{"formula": "GeHfN8Sn4", "sg": "Pm", "xc": "HSE", "remark": "doubtful: it includes the strain energy of another functional's geometry", "energy of mixing from GeSn2N4 and HfSn2N4 in the P21/m structure [meV/atom]": 31.04}